Computed values

We ran DD-PBE0 on HSE06 geometries on N on O's site next to Y on Hf's site in monoclinic HfO2 (P21/c) (charge +3, spin 1/2, on the O site with 3 Hf at a mean 2.08 Å, about C1 symmetry, nucleus: Hf with 7 O at 2.03 to 2.31 Å, 3.08 Å from the atom with the most spin) and found that its net spin on the atom (in its Voronoi cell) is 0.009 electrons.
When the band of the Hf-Cl stretch of Cl bonded to Hf (mixed with the wag of NH2 bonded to Si; the higher in wavenumber of 2 such; 2 modes per cell) at the reacting site after the step N-H* + HfCl4 → N-HfCl3* + HCl on β-Si3N4(10-10) (NH2: 4.5 nm⁻², NH: 4.5 nm⁻²) (1.3 nm² cell) is calculated with DFT (PBEsol) (remark: not checked against measurements; the product may have lower forms; less sure, as it couples to atoms that were held), the infrared intensity (per cell, field normal to the surface) is 31 km/mol.
We ran LC-ωPBE-D3(BJ)/SMD//B3LYP-D4 on HF-induced splitting of Al(NH2)2(NH3)-NHAl(NH2)2(NH3) (AlN model cluster) at its Al–N bond with H3O⁺ as co-reactant under aqueous conditions (3 further explicit waters, etchant at 1 mol/L, its parts already together, a path on which the metal first binds the new group) (remark: this method missed its lab check; the metal has fewer neighbors than in many solids, so may react far more easily than its film; the metal may hold too few waters; ωB97M-V's barriers on metals are below measured ones; forms with a further bridge, which can be much lower, were left out) and found that its Gibbs energy barrier at 25 °C (largest rise from the reactants or any minimum reached first) is 78.6 kJ/mol and its log10 of the Eyring rate per bond in s⁻¹ (25 °C, 1 mol/L of preassociated etchant) is -1.0.
We ran HISS on interstitial N near the interface of SiO2 on Si3N4 (1.7 Å into the amorphous SiO2 from interface 1, bonded to 3 Si at charge +1, bonded to 2 Si at charge -3, Fermi level at the VBM of amorphous Si3N4, against N2 molecules) (remark: one site in one model; includes a wider rearrangement of the stack; the defect moves or rebonds away from this site; not converged with the cell's size; its depth differs with its charge; not checked against measurements) and found that its formation energy (charge -2) is 7.84 eV and its formation energy (charge -3) is 10.19 eV.
We ran r2SCAN meta-GGA on V segregant at the Σ3 (111)[1-10] STGB in bcc Mo (most stable site, one solute atom per 0.69 nm²) and found that its shortest V-Mo distance from the solute is 2.39 Å, its Bader charge of the V solute is 0.53 e, its Hirshfeld magnetic moment of the V solute is 0.00 μB and its Voronoi volume of the V solute is 14.7 Å³.
When a Zn-on-Sn substitution (Zn_{Sn}) in rutile SnO2 (#136) (charge +2, spin 2, about C2v symmetry, nucleus: Sn with 6 O at 2.02 to 2.19 Å, 3.72 Å from the atom with the most spin, mean of 4 alike) is calculated with HSE06 hybrid DFT (remark: a lower, rearranged state exists), the net spin on the atom (in its Voronoi cell) is -0.007 electrons, the net s spin on the atom (in its PAW sphere) is -0.003 electrons, the net p spin on the atom (in its PAW sphere) is -0.006 electrons, the net d spin on the atom (in its PAW sphere) is -0.003 electrons and the net f spin on the atom (in its PAW sphere) is 0.001 electrons.
We ran HSE06 on r2SCAN geometries on β-Ga2O3 (space group C2/m) doped with 1.6×10²¹ cm⁻³ Te (4.17% substitution on the Ga sublattice) (periodic array of neutral dopants, site beside 6 O, at the undoped r2SCAN lattice, site symmetry m, no spin-orbit coupling) (remark: not checked against measurements; another form is close in energy, and other methods may prefer it) and found that its mean energy of the second-lowest minority-spin Te p level in the conduction band (above the valence band edge) is 6.95 eV, its bottom of the second-lowest minority-spin Te p level in the conduction band (above the valence band edge) is 6.43 eV, its top of the second-lowest minority-spin Te p level in the conduction band (above the valence band edge) is 7.51 eV, its filling of the second-lowest minority-spin Te p level in the conduction band is 0.0 % and its share on Te of the second-lowest minority-spin Te p level in the conduction band is 37 %.
We ran r2SCAN with half a core hole on an O atom (neighbours Zn at 1.89 Å (which has 4 O), Zn at 1.91 Å (4 O), In at 2.03 Å (6 O)) in amorphous phase of In-Ga-Zn-O with 1:1:2 cation stoichiometry (defect-free, quenched sample 5, 1 eV broadening, energy scale calibrated to ZnO's measured peak) (remark: such values missed their lab check; a learned potential made the glass) and found that its onset of the O K-edge absorption (where the cross-section reaches 0.25 Mb) is 531.60 eV, its centroid of the O K-edge absorption (over 528 to 548 eV) is 538.86 eV, its peak energy of the O K-edge absorption (1st of 6 peaks) is 533.9 eV, its peak energy of the O K-edge absorption (2nd of 6 peaks) is 535.9 eV, its peak energy of the O K-edge absorption (3rd of 6 peaks) is 538.3 eV and its peak energy of the O K-edge absorption (4th of 6 peaks) is 540.1 eV.
When a single Ru adatom on a pseudomorphic Ru overlayer one atomic layer thick on Pt(111) is calculated with r2SCAN+rVV10 (remark: not checked against measurements; the slab's magnetism may be an artefact; the added element's arrangement is assumed), the hopping diffusion barrier in the easiest direction is 0.515 eV and the barrier for exchange with a surface atom is 1.118 eV.
When Y on Al's site next to Zr on Al's site in alpha-Al2O3 (R-3c) (in its lowest form at each charge) is calculated with DD-r2SCAN (remark: not checked against measurements), the lowest principal value of the elastic dipole (positive if it expands the crystal) (charge +1, Fermi level at the valence band top) is 33.7 eV, the middle principal value of the elastic dipole (positive if it expands the crystal) (charge +1, Fermi level at the valence band top) is 43.9 eV and the highest principal value of the elastic dipole (positive if it expands the crystal) (charge +1, Fermi level at the valence band top) is 43.9 eV.
When an O atom (bonded to 1 Ga and 3 Zn; 3.98 Å from the defect) at interstitial H (charge +1; as a hydroxyl; nearest metals Zn at 2.2 Å, Zn at 2.6 Å, Ga at 2.7 Å, Ga at 2.8 Å and In at 2.9 Å) in amorphous phase of In-Ga-Zn-O with 1:2:1 cation stoichiometry is calculated with r2SCAN meta-GGA (remark: not checked against measurements; a learned potential made the glass; without the cell's charged background, about 0.2 eV higher per unit of positive charge; with the core hole its sign may differ), the initial-state O 1s binding-energy shift (relative to its element's mean in the defect-free film) is 1.02 eV and the initial-state O 1s binding-energy shift (relative to the same atom without the defect) is -0.01 eV.
We ran PBEsol on r2SCAN+rVV10 geometries on a short-circuited Pt(111)/Hf0.5Zr0.5O2(111)/Pt(111) capacitor with the film in the ferroelectric Pca2_1 phase (6 cation planes thick, ordered alloy, fcc Pt strained to fit the film, abrupt single-domain model, polarization counted from cubic fluorite, with La in place of all the outermost cations and 1/2 O removed for each outermost cation at its top interface, polarized away from the top interface) (remark: not checked against measurements) and found that its out-of-plane electric field in the film (negative if it opposes the polarization) is -6.5 MV/cm.
We ran binary-encounter-Bethe (BEB) theory on G0W0 levels//ωB97X-D3(BJ) on gaseous BrF4 (name: bromine tetrafluoride) (remark: this method missed its lab check) and found that its peak total electron-impact ionization cross section is 8.32 Å².
We ran r2SCAN meta-GGA on Pca2₁ HfO2 with 12.5% La on cation sites and compensating vacancies on 3.12% of O sites, dopants filling adjacent cation planes perpendicular to the b axis in turn (stress-free, Hf28La4O62 cell, uniform polarization reversal with the polar and spacer layers swapping roles) (remark: not checked against measurements) and found that its switching barrier is 63.1 meV per formula unit, its energy of the reversed state relative to the start, with the dopants left in place is 27.8 meV per formula unit and its spontaneous polarization (half the charge switched along c) is 38.6 μC/cm².
When the gas-phase silylation reaction SnCl2 + SiHCl3 → Sn(SiCl3)Cl + HCl is calculated with r2SCAN-D4//ωB97X-D3(BJ) (remark: not checked against measurements), the reaction enthalpy at 298 K is 130.1 kJ/mol.
We ran DD-r2SCAN on the F–Li complex (F_{i}–Li_{Zn}) in InGaZnO4 (#10) (with its cations ordered, net spin 3 μB at charge +1 and 2 μB at charge 0, in a metastable form at charge 0) (remark: the same atoms are lower as another defect) and found that its transition level above valence band (+1/0) is 0.86 eV and its transition level below conduction band (+1/0) is 3.22 eV.